## amorphous Si2N2O (1.7 NH2/nm², 3.4 OH/nm², 3.4 NH/nm²), reaction O-H* + SiH4 → O-SiH3* + H2, 1.18 nm² surface unit cell
ωB97M-V//r2SCAN+rVV10 with a CCSD(T) cluster correction results
remark: not checked against measurements; its edge-sharing tetrahedra may be unusually reactive; one patch of a glass that a learned potential made; the gaseous product is hardly bound there; the slab has a lower form
ΔE_rxn (separated reactants → adsorbed products): -0.99 eV

## bare amorphous InGaZnO4, C atom (bonded to 3 H and C; 0.9 Å above the adsorbate-free surface's top heavy atom) of intact adsorbed Si(OEt)4, coverage 0.86 per nm²
HSE06 ΔSCF on r2SCAN+rVV10 geometries results
remark: not checked against measurements; one small patch, and a learned potential made the glass; at best metastable, as a reacted form is lower
core-level C 1s binding-energy shift (relative to C bonded to 3 H and C in gaseous Si(OEt)4): 0.43 eV

## CaAu4Cd2 (I4/mmm), r2SCAN structure
LAK + Boltzmann transport with a constant mean free path results
remark: the same calculation in r2SCAN missed its lab check; a component's sign depends on the scattering that is assumed
ordinary R_H at 295 K (H ∥ a, low-field limit, negative if electron-like): -0.357 ×10⁻¹⁰ m³/C
normal Hall coefficient at 295 K in a weak magnetic field parallel to c (negative for n-type conduction): 2.28 ×10⁻¹⁰ m³/C
orientation-averaged normal Hall coefficient at 295 K (low field, negative for n-type conduction): 0.522 ×10⁻¹⁰ m³/C

## β-Si3N4(0001) with 6.0 NH2 and 6.0 NH per nm², etch step (*N)2(*NH)Si(OH) + HF(g) → (*N)2(*NH)SiF + H2O(g) (HF replacing OH), 1.50 nm² cell
r2SCAN+rVV10 results
Si-F distance at the transition state (a bond that the reaction forms): 1.72 Å
O-H distance at the transition state (a bond that the reaction forms): 0.97 Å
scissile F–H bond length in the transition structure: 1.78 Å
scissile Si–O bond length in the transition structure: 2.29 Å

## transition state for gas-phase ligand exchange between SiH(CH3)3 and Si2H6 to give SiH2(CH3)2 and CH3SiH2SiH3, singlet pathway
ωB97X-D3(BJ) results
Si-C distance (forming bond): 2.11 Å
BO_Mayer(Si–C) of the forming bond: 0.61

## the aqueous cleavage of the Si-O bond of Si(OSiH3)2(OH)-OSiH3 (a cluster model of SiO2) by H3PO4 with H3O⁺, 3 further explicit waters, etchant at 1 mol/L, its parts already together, associative path
ωB97M-V/SMD//B3LYP-D4 results
remark: this method missed its lab check
ΔG_PC relative to isolated reactants (T = 25 °C): 33.0 kJ mol⁻¹

## NiAl(110) (clean surface), Mo atom (bonded to 6 F, and to Ni of the surface) of intact adsorbed MoF6, adsorbed at an areal density of 1.08/nm²
r2SCAN+rVV10 results
remark: partly dissociated, with a bond stretched by over 18%
smallest bonded Mo–F distance: 1.85 Å
length of the longest molybdenum–fluorine bond: 2.21 Å
molybdenum–nickel bond distance to the surface: 2.46 Å
height above the topmost non-hydrogen atom of the adsorbate-free surface: 2.2 Å

## (2×2) phase of fcc-site O on Ir(111) at 1/4 ML coverage, C atom (in CH3Zn; bonded to 3 H and Zn) of reacted ZnMe2 (split into CH3Zn (on Ir) and CH3 (on Ir)), adsorbed at an areal density of 0.98/nm²
PBEsol ΔSCF on r2SCAN+rVV10 geometries results
remark: its lab check passed, but had no case like this; other products may be lower
Fermi-referenced C 1s XPS binding energy calibrated to a single measured peak: 282.79 eV

## hydroxylated monoclinic ZrO2(-111), with 4.5 bridging OH per nm², reaction [C4H10O3P]H* + Hf(NMe2)4 → [C4H10O3P]Hf(NMe2)3* + HNMe2 (Hf(NMe2)4 = tetrakis(dimethylamido)hafnium) at a full inhibitor layer of butylphosphonic acid (bound by BuPO3H2 + OH* → PC4H10O3* + H2O; 4.5 per nm²), less one molecule per cell,, 1.33 nm² cell, gas at 10 Pa
transition-state theory on optB88-vdW//r2SCAN+rVV10 results
remark: not checked against measurements; a chelated product may be lower; from a constrained structure, not a true saddle; the reference layer relaxed to a lower form; the top may be a constrained point on the way into the layer; with estimated vibrations
log10 of the rate constant of the reverse reaction in s⁻¹ at 250 °C: 2.4

## clean (2×2)-reconstructed GaAs(111)A surface, neutral C atom on As's site, surface cell area 1.66 nm²
r2SCAN+rVV10 results
remark: this method missed its lab check; a carrier lies partly on the slab's underside
segregation energy from the sixth atomic layer to the second atomic layer (a fourfold site) (negative if favourable): 0.05 eV
segregation energy from the sixth atomic layer to the second atomic layer (a threefold site) (negative if favourable): 0.29 eV
segregation energy from layer 6 to layer 4, negative if favorable: 0.14 eV

## TiN(100) (clean surface), surface Ti atom (bonded to 5 N, and to O of the adsorbate; 0.1 Å above the adsorbate-free surface's top heavy atom; one of 2 alike) beside intact adsorbed O2, adsorbed at an areal density of 0.86/nm²
PBEsol ΔSCF on r2SCAN+rVV10 geometries results
remark: its lab check passed, but had no case like this; its calibration, in a metal, may not carry over
Fermi-referenced Ti 2p3/2 XPS binding energy calibrated to a single measured peak: 455.20 eV

## gaseous Co(NO)(PH3), name: nitrosyl(phosphine)cobalt
ωB97M-V//ωB97X-D3(BJ) results
remark: not checked against measurements; spin-contaminated; a ground state's spin is unsure
IE_ad: 6.35 eV